According to LAK on r2SCAN geometries, a Ga atom (bonded to 5 O; to 4 O without the defect; 2.98 Å from the defect) at interstitial H (charge -1; as H on metal; nearest metals Ga at 1.6 Å, Zn at 1.8 Å, Ga at 3.0 Å, Ga at 3.1 Å and Ga at 3.2 Å) in amorphous Ga-Zn-O with Ga:Zn = 2:1 (remark: such values missed their lab check; a learned potential made the glass; usually not the lowest form at this charge; includes a lasting rearrangement of the glass) has a C_Q (e²qQ/h) of ⁷¹Ga of -16.1 MHz.
According to r²SCAN, a Ga atom (neighbours O at 1.82, 1.83 and 1.90 Å; H at 1.57 Å; nearest metal In at 3.19 Å; 1.57 Å from the defect) at an O vacancy holding one H (charge -1; as H on metal; the missing O was bonded to 1 In and 2 Ga; nearest metals Ga at 1.8 Å, In at 2.4 Å, Ga at 2.8 Å, In at 3.4 Å and Ga at 3.5 Å) in a-InGaZnO (In:Ga:Zn = 3:2:1) (remark: such values missed their lab check; a learned potential made the glass; it may ionize in a larger cell; metals trap two of the electrons, and in HSE06 such forms are almost never as stable as charge +1) has a C_Q (e²qQ/h) of ⁷¹Ga of 16.9 MHz and an electric field gradient asymmetry parameter of 0.62.
At the HSE06 on r2SCAN geometries level, a Ga atom (bonded to 4 O; to 5 O without the defect; 2.68 Å from the defect) at interstitial H (charge +1; as a hydroxyl; nearest metals Ga at 2.5 Å, In at 2.5 Å, Ga at 2.7 Å, In at 2.7 Å and Ga at 3.0 Å) in amorphous In-Ga-O with In:Ga = 3:1 (remark: such values missed their lab check; a learned potential made the glass; includes a lasting rearrangement of the glass) shows a C_Q (e²qQ/h) of ⁷¹Ga of 20.1 MHz.
According to r2SCAN with semicore states, a Ga atom (bonded to 4 O at 1.83 to 1.85 Å) in amorphous In-Ga-O with In:Ga = 1:2 (defect-free, quenched sample 6) (remark: such values missed their lab check; a learned potential made the glass) has a C_Q (e²qQ/h) of ⁷¹Ga of 18.5 MHz.